Crystal; Space group; Case; Theory; Remark; Result
In-Zn-O in the amorphous phase (In:Zn at. ratio 2:1); -; "Zn atom (bonded to 4 O; 3.98 Å from the defect) at an O vacancy with one H 3.3 Å away (charge -1; as H on metal; the missing O was bonded to 3 In and 1 Zn; the metals nearest to the vacant site are In at 1.8 Å, In at 1.9 Å, In at 2.0 Å, In at 3.4 Å and In at 3.5 Å)"; DFT-r2SCAN; "such values missed their lab check; a learned potential made the glass; metals trap two of the electrons, and in HSE06 such forms are almost never as stable as charge +1"; "⁶⁷Zn quadrupolar coupling constant C_Q 21.7 MHz; quadrupolar asymmetry 0.48"
trivalent germanium center back-bonded to three silicon atoms near the SiO2/Si0.75Ge0.25(001) interface (relaxed Si0.75Ge0.25); -; 0.5 Å into the Si0.75Ge0.25 from interface 2, total charge 0, reaction: Ge• + NH3 → Ge-NH2 + H; HSE06 + transition-state theory with a kT/h prefactor; "one path at one site in one model; the bonds that change differ from those named; the released atom ends up bonded, not free; an end point may not be fully relaxed; the products have a lower arrangement; not checked against measurements"; "log10 of the ZPE-corrected reverse rate constant in s⁻¹ at 125 °C 8.7; log10 of the ZPE-corrected reverse rate constant in s⁻¹ at 400 °C 10.7"
Ir Σ5 (001) twist GB (fcc) with Ru; -; 0.74 nm² per solute atom; DFT-PBEsol; only its sign in r2SCAN was checked against measurements; Rice-Wang change in work of separation per solute atom, solute at its most stable site on either fracture surface (negative if embrittling) -0.02 eV
detachment of the hexafluoroacetylacetonato ligand from Rh(hfac)(CO)2 to form Rh(CO)2 on Rh(111) (reactant and both products adsorbed); -; hfac: hexafluoroacetylacetonate; harmonic transition-state theory on rev-vdW-DF2; "this method missed its lab check on barriers; a ligand is bound by another atom than usual"; log10 of the site-normalized backward rate constant in s⁻¹ at unit coverages, 300 °C 6.7
beta-Ga2O3; C2/m; vacancy of Ga next to interstitial H, on the Ga site with 4 O neighbours at a mean 1.84 Å, net spin 1 μB at charge +1 and 2 μB at charge 0, in a metastable form at charge +1; HISS; "may be a broken-symmetry spin state; one charge is never the lowest (negative U); the spin is unsure; such values missed their lab check"; 0 K emission peak width (FWHM) for capture of a CBM electron by the +1 charge state 0.61 eV
ZnInGaO4; R3m; Mn on Zn's site, ordered model, charge +1, 4 unpaired electrons, no free-carrier scattering, averaged over directions; HSE06 (partly with r²SCAN force constants) + T-matrix and Boltzmann transport; "the same calculation in r2SCAN missed its lab check on dopants that give free carriers; the defect's scattering is probably a little low; leaves out scattering by the defect's spin or reorientation; the real, disordered material conducts heat much less well"; "lattice thermal conductivity at 300 K for a defect concentration of 1 × 10¹⁷ cm⁻³ 24.6 W m-1 K-1; phonon thermal conductivity at 300 K and a defect density of 1 × 10¹⁸ cm⁻³ 24.6 W m-1 K-1; phonon contribution to the thermal conductivity at 300 K with 1 × 10¹⁹ defects per cm³ 24.3 W m-1 K-1; lattice thermal conductivity at 300 K for a defect concentration of 1 × 10²⁰ cm⁻³ 22.3 W m-1 K-1; lattice thermal conductivity at 300 K for a defect concentration of 1 × 10²¹ cm⁻³ 15.3 W m-1 K-1"
the reaction W(CO)5* → W(CO)4* + CO* on W(110); -; -; RPBE//rev-vdW-DF2; "this method puts whole depositions too far uphill; a ligand is bound by another atom than usual"; ΔEr (each adsorbed species calculated separately) -0.36 eV
3C-carborundum; -; Zn substitutional on Si, 3C polytype, charge -1, spin 1/2, about C3v symmetry, nucleus: Si with 4 C at 1.84 to 1.90 Å, 4.93 Å from the atom with the most spin, mean of 3 alike; PBEsol on HSE06 geometries; the isotropic part lacks core polarization; "isotropic HFCC of ²⁹Si -3.54 MHz; b(²⁹Si) (A∥ = a + 2b) -1.63 MHz"
uncovered (111) face of copper; -; "surface Cu atom (bonded to 9 Cu, and to Cl and W of the adsorbate; 0.1 Å above the adsorbate-free surface's top heavy atom; one of 2 alike) beside intact adsorbed WCl5, areal coverage of 1.14 per square nanometer"; RPBE ΔSCF on r²SCAN+rVV10 geometries; "its lab check passed, but had no case like this; may be in another magnetic state"; "EB(Cu 2p3/2) (EF = 0, calibrated to one experimental line) 932.37 eV; Cu 2p3/2 binding energy shift relative to the substrate peak -0.44 eV"
polar o-Hf0.5Zr0.5O2 co-doped with cation-site La (3.12%) and anion-site H (1.56%); -; zero stress, single Zr16Hf15LaO63H SQS, homogeneous polarization switching via the tetragonal phase; DFT-PBEsol; not checked against measurements; "transition-state energy for polarization switching, relative to the initial polar state 58.8 meV per formula unit; ΔE between final and initial polarization states, E_final − E_initial, with dopants kept on their original sites 13.1 meV per formula unit; Ps along c (ΔP/2) 51.7 μC/cm²"
α-Al2O3; R-3c; C on O's site next to Ge on Al's site, charge 0, spin 1/2, about C1 symmetry, nucleus: O with 1 Ge at 1.89 Å and 3 Al at 1.89 to 1.97 Å, 2.92 Å from the atom with the most spin; DD-PBE0 on HSE06 geometries; -; "¹⁷O isotropic hyperfine coupling constant -9.46 MHz; axial component of the ¹⁷O hyperfine tensor, (A∥ − A_iso)/2 -2.88 MHz; ¹⁷O quadrupolar coupling constant CQ -3.56 MHz; spin-up minus spin-down electron count in the atom's Voronoi cell 0.016 electrons"
subsurface interstitial S under the ferromagnetic Ni(100) surface; -; 1.8 S atoms/nm², most stable site 2.15 to 4.3 Å deep; r²SCAN+rVV10 on rescaled rev-vdW-DF2 geometries; "the same calculation in rev-vdW-DF2 missed its lab check on pure metals; a host atom moved far off its site"; "absorption energy (μ_S = E(H2S) − E(H2), gas-phase references, exothermic negative) 1.46 eV; energy referenced to sulfur adsorbed on the surface 4.39 eV"
substrate-free 1L-GaS with one adsorbed Pd atom; -; -; DFT-HSE06; "the same atoms are lower as another defect; an unsure charge correction; such values missed their lab check"; "trap level Et − Ev (-/2-) 3.44 eV; trap depth Ec − Et (-/2-) -0.20 eV; (-1/-2) transition level referenced to vacuum -3.33 eV"
SiH4 on Si-terminated NbSi2(10-12) with 7.8 preadsorbed CH3 per nm²; -; slab area 1.53 × 10⁻¹⁴ cm² per cell; rev-vdW-DF2; "the surface itself rearranges; the layer rearranges into a higher form than its reference, and a lower one may exist; may include a further rebuilding of the surface"; "shortest interfacial Si–Nb bond, adsorbate Si to surface Nb 2.59 Å; minimum Si(ads)-Si(surf) bond distance 2.72 Å; shortest interfacial H–Nb bond, adsorbate H to surface Nb 1.87 Å; longest Si–H bond in the adsorbed species 1.79 Å"
Si-terminated (021) surface of C49-TiSi2 containing one As-on-Ti point defect at a depth of 1.0 Å; -; a < c < b setting, As displaced off-site; RPBE on rescaled rev-vdW-DF2 geometries; "the same calculation in rev-vdW-DF2 missed its lab check on pure metals; the real surface would probably be partly covered by its own adatoms"; substitution energy of As for Ti (As referenced to gas-phase AsH3 minus 3/2 H2, Ti to solid Ti) 2.02 eV
ferroelectric orthorhombic hafnium dioxide; -; Sr substitutional on Hf paired with a missing O atom, most stable geometry for each charge state; DFT-HSE06; "the supercell may bias an open shell's anisotropy; not checked against measurements"; "linear strain dependence of the formation energy under in-plane biaxial tension on (001), defect charge -1, Fermi level pinned at the valence band edge -148 meV/%; formation energy strain slope, uniaxial tension ∥ [100], q = -1, EF − E_VBM = 0 -34 meV/%"
an O vacancy near the interface of SiO2 on Si(001) (model 2); -; 1.4 Å into the Si from interface 1, total charge 0, reaction: Si-Si + H2S → Si-SH + H-Si; r²SCAN+rVV10; "one path at one site in one model; may include a change elsewhere in the stack; not checked against measurements"; "Ea (forward) 1.10 eV; back-reaction barrier, Eb,rev 1.63 eV; energy of reaction (final minus initial state) -0.53 eV"
TiSi; Pnma; cleavage on the (001) plane, FeB-type structure, axes b < c < a, cut between atomic planes 1.28 Å apart, with Ti outermost on both sides; PBEsol on rescaled r²SCAN geometries; not checked against measurements; "relaxed work of separation W_sep in the 1×1 surface cell (both surfaces combined) 4.34 J/m^2; rigid W_sep (both faces together, unrelaxed) 4.72 J/m^2; ideal cleavage strength (rigid separation, estimated at the opening where the r2SCAN stress peaks) 33.7 GPa"
HfN; Fm-3m; I migration by the interstitial mechanism, at rest I takes a site of N and pushes that atom out; RPBE on rescaled r²SCAN geometries; "not checked against measurements; the lowest interstitial has a host atom off its site, which may take a high barrier to reach; the small cell strains the interstitial, raising its energy; the small cell strains the saddle, raising its energy; a lower path may have been missed; reaching this path from the most stable site may cost more"; "migration energy for three-dimensional diffusion excluding zero-point energy 3.24 eV; Em for 3D diffusion (incl. r2SCAN ZPE) 3.23 eV"
bare cubic TaN(100), distorted; -; "W atom (in C12H30N4W; bonded to 4 N, and to N of the surface) of reacted W(NtBu)2(NMe2)2 (split into C10H24N3W (on N and Ta) and C2H6N (on Ta)), coverage 0.65 per nm²"; r²SCAN ΔSCF on r²SCAN+rVV10 geometries; "its lab check passed, but had no case like this; the thin slab distorts; the surface is metastable, as it has a lower form; the slab is probably too thin, so it may be 0.4 eV off; its calibration, in a metal, may not carry over; other products may be lower; less sure for a transition metal in a compound"; EB(W 4f7/2) (EF = 0, calibrated to one experimental line) 32.54 eV
amorphous 1:4:1 indium-gallium-zinc oxide; -; "O atom (bonded to 2 In and 2 Ga; to 1 In, 2 Ga and 1 Zn without the defect; 3.00 Å from the defect) at an O vacancy (charge 0; the missing O was bonded to 1 In and 2 Ga; nearest metals In at 1.2 Å, Ga at 1.6 Å, Ga at 3.2 Å, Ga at 3.3 Å and Ga at 3.4 Å)"; DFT-r2SCAN; "such values missed their lab check; a learned potential made the glass; includes a lasting rearrangement of the glass"; "C_Q(¹⁷O) -4.65 MHz; quadrupolar asymmetry 0.83"
In-Ga-O in the amorphous phase (In:Ga at. ratio 1:1); -; "In atom (bonded to 5 O; 3.35 Å from the defect) at an O vacancy with one H 3.7 Å away (charge -1; as H on metal; the missing O was bonded to 1 In and 2 Ga; the metals nearest to the vacant site are In at 1.5 Å, In at 2.0 Å, In at 2.4 Å, In at 3.3 Å and Ga at 3.3 Å)"; DFT-r2SCAN; "such values missed their lab check, which had only other elements; a learned potential made the glass; it may ionize in a larger cell; metals trap two of the electrons, and in HSE06 such forms are almost never as stable as charge +1"; "quadrupole coupling constant C_Q of ¹¹⁵In -98 MHz; quadrupolar asymmetry 0.49"
wurtzite aluminium nitride; -; Ru substitutional on Al, charge -1, spin 1, about C3v symmetry, nucleus: N with 3 Al at 1.86 Å and 1 Ru at 2.13 Å, 2.13 Å from the atom with the most spin; DFT-HSE06; the ground state is unsure; integrated p spin density inside the atomic PAW sphere -0.008 electrons
h-boron nitride; No. 194; Al substitutional on B paired with a Be substitutional on B, at the measured lattice, charge 0, spin 1/2, about C1 symmetry, nucleus: N with 1 B at 1.41 Å, 1 Be at 1.59 Å and 1 Al at 1.79 Å, with the most spin; DFT-HSE06; -; "isotropic ¹⁴N hfcc 20.3 MHz; dipolar hyperfine coupling T of ¹⁴N (A∥ = A_iso + 2T) 35.1 MHz; ¹⁴N NQCC 5.28 MHz; η_EFG 0.23; spin-up minus spin-down electron count in the atom's Voronoi cell 0.705 electrons; local s-channel spin population (PAW-sphere projection) 0.016 electrons"
Hf/C co-doped Al0.75Sc0.25N (2.08% Hf on metal sites, 2.08% C on anion sites) constrained to the flat-layered hexagonal geometry; -; zero external stress, random alloy modelled by one Al35Sc12HfCN47 SQS; DFT (LDA); not checked against measurements; "a 3.386 Å; unit-cell parameter c 4.222 Å"
amorphous 2:1:3 indium-gallium-zinc oxide; -; O atom (bonded to 4 Zn at 1.90 to 1.99 Å), quenched sample no. 7, free of defects; DFT-r2SCAN; "such values missed their lab check; a learned potential made the glass"; "C_Q(¹⁷O) 1.65 MHz; quadrupolar asymmetry 0.45"
the aqueous cleavage of the Si-O bond of Si(C6H5)(OH)2-OSiH3 (a cluster model of a low-k film or a silane's monolayer) by HF; -; 3 further explicit waters, etchant at 1 mol/L, associative path; ωB97M-V/SMD//B3LYP-D4; this method missed its lab check; "Gibbs energy of activation at 25 °C taken as the largest increase from the reactants or any preceding minimum 52.4 kJ mol⁻¹; decadic logarithm of the Eyring–Polanyi rate per bond in s⁻¹ at 25 °C with etchant at 1 mol dm⁻³ 3.6; log_10 of the per-bond second-order Eyring rate constant (M⁻¹ s⁻¹) at 25 °C in the dilute limit 3.6"
amorphous 1:3:6 indium-gallium-zinc oxide; -; "Ga atom (with a share of the trapped electrons; neighbours O at 1.88, 1.88 and 1.95 Å; nearest metal Ga at 2.43 Å; 2.11 Å from the defect) at an O vacancy holding one H (charge -1; as H on metal; the missing O was bonded to 1 Ga and 3 Zn; nearest metals Zn at 1.9 Å, Zn at 2.0 Å, Ga at 2.1 Å, Zn at 2.7 Å and Ga at 2.8 Å)"; DFT-r2SCAN; "not checked against measurements; a learned potential made the glass; metals trap two of the electrons, and in HSE06 such forms are almost never as stable as charge +1; without the cell's charged background, about 0.2 eV higher per unit of positive charge; with the core hole its sign may differ"; "initial-state Ga 1s binding energy relative to the average for gallium in the defect-free film 0.04 eV; change in the atom's initial-state Ga 1s binding energy on introducing the defect -0.05 eV"
amorphous In-Zn oxide (In:Zn = 5:1); -; "O atom (bonded to 4 In; 2.94 Å from the defect) at interstitial H (charge -1; as H on metal; nearest metals In at 1.8 Å, In at 1.9 Å, In at 2.1 Å, Zn at 3.1 Å and In at 3.4 Å)"; DFT-r2SCAN; "such values missed their lab check; a learned potential made the glass; the structure isn't a minimum in HSE06; usually not the lowest form at this charge; the sign means little, as η is near 1"; "C_Q(¹⁷O) 2.52 MHz; quadrupolar asymmetry 0.96"
isolated Au(ads) on biaxially strained Ti(0001) (ε = −3%, compressive); -; -; transition-state theory on r²SCAN+rVV10 with PBEsol's prefactor; "not checked against measurements; the clean slab's structure differs between functionals; only a scale, as the barrier is under 3 kT"; "site-to-site jump frequency per path along the easiest direction at 25 °C 2.1e+11 s⁻¹; site-to-site jump frequency per path along the easiest direction at 100 °C 3.2e+11 s⁻¹; site-to-site jump frequency per path along the easiest direction at 250 °C 4.9e+11 s⁻¹; site-to-site jump frequency per path along the easiest direction at 400 °C 6.3e+11 s⁻¹"
monoclinic As2Se3 (arsenic(III) selenide); No. 12; Au interstitial; r²SCAN+rVV10 with HSE06 band edges; "a lower state may be missing; this method missed its lab check"; "max. stable charge state q 1 e; lowest charge state that is stable -1 e"
Ga-Zn-O in the amorphous phase (Ga:Zn at. ratio 1:1); -; "Ga atom (neighbours O at 1.87, 1.88 and 1.90 Å; H at 1.54 Å; nearest metal Zn at 3.08 Å; 1.54 Å from the defect) at an O vacancy holding two H (charge 0; as two H on metals; the missing O was bonded to 2 Ga and 1 Zn; nearest metals Ga at 1.8 Å, Ga at 2.1 Å, Zn at 2.1 Å, Ga at 3.5 Å and Zn at 3.7 Å)"; LAK on r²SCAN geometries; "such values missed their lab check; a learned potential made the glass"; "⁷¹Ga quadrupolar coupling constant C_Q 32.2 MHz; quadrupolar asymmetry 0.86"